With HSE06-D3(BJ)//r²SCAN+rVV10, we obtain for the reaction Ru(tmm)(CO)3 → Ru(tmm)(CO)2* + CO (Ru(tmm)(CO)3 = tricarbonyl(trimethylenemethane)ruthenium) at a full inhibitor layer of bis(dimethylamino)dimethylsilane (bound by SiMe2(NMe2)2 + H* → SiC4H12N* + C2H7N; 1.7 per nm²) on amorphous HfO2 with 6.7 OH/nm² (1.19 nm² cell) (remark: not checked against measurements; one patch of a glass that a learned potential made) an energy of the transition state with respect to the separated reactants of 1.38 eV, a transition-state energy relative to the adsorbed state of 2.00 eV, a ΔETS = ETS(with inhibitor) − ETS(without inhibitor), best site on each surface of 0.67 eV, a ΔEr for forming the adsorbed products from the non-interacting reactants of 1.32 eV and a reaction energy to the fully separated products, referenced to the separated reactants of 1.39 eV.
Calculations on the reaction O-H* + HfCl4 → O-HfCl3* + HCl at a full inhibitor layer of trimethoxy(propyl)silane (bound by Si(nPr)(OMe)3 + H* → SiC5H13O2* + CH4O; 2.8 per nm²) on amorphous SiO2 with 4.1 OH/nm² (1.45 nm² cell) with HSE06-D3(BJ)//r²SCAN+rVV10 (remark: not checked against measurements; an unconfirmed saddle; one patch of a glass that a learned potential made; the slab has a lower form) yield an energy of the transition state with respect to the separated reactants of 0.09 eV, a transition-state energy relative to the adsorbed state of 1.03 eV and a ΔETS = ETS(with inhibitor) − ETS(without inhibitor), best site on each surface of 0.83 eV.
With r²SCAN+rVV10, we obtain for the reaction [C4H7O]* + Hf(NMe2)4 → NMe2* + [C4H7O]Hf(NMe2)3* (Hf(NMe2)4 = tetrakis(dimethylamido)hafnium) at a full inhibitor layer of butanal (bound by butanal → C4H7O* + ½ H2; 5.6 per nm²) on pristine TiN(100) (1.78 nm² cell) (remark: not checked against measurements; from a constrained structure, not a true saddle) an energy of the transition state with respect to the separated reactants of 2.77 eV and a transition-state energy relative to the adsorbed state of 3.44 eV.
With r²SCAN+rVV10, we obtain for the reaction Hf(NO3)4 → HfN4O12* (with its ring open) at a full inhibitor layer of acetic acid (bound by AcOH → C2H3O2* + ½ H2; 7.6 per nm²) on clean (0001) surface of ruthenium (1.57 nm² cell) (remark: not checked against measurements; an inhibitor lifts off the surface, over an unknown barrier; includes a rearrangement of the surface; the inhibitors move aside, over an unknown barrier) an energy of the transition state with respect to the separated reactants of -0.33 eV.